[r2SCAN+rVV10] OH-terminated α-cristobalite SiO2(101) with 4.9 single Si-OH groups per nm², band of the C-C stretch of CH3 bonded to C (mixed with the N-C stretch of CH2 bonded to C and N; the lower in wavenumber of 2 such; one mode per cell) at the reacting site after the step O-H* + Hf(NEtMe)4 → O-Hf(NEtMe)3* + HNEtMe, 1.6 nm² cell (remark: not checked against measurements; the product may have lower forms): IR intensity per cell from the dynamic dipole normal to the surface = 2.5 km/mol